Computed values

According to PBEsol+D3, tetragonal ZnInGaSe4 [I-4, tetragonal] (remark: doubtful: it includes the strain energy of another functional's geometry) has an excess enthalpy over a mechanical mixture of I-42m ZnIn2Se4 and I-42m ZnGa2Se4 of -1.349 meV atom⁻¹.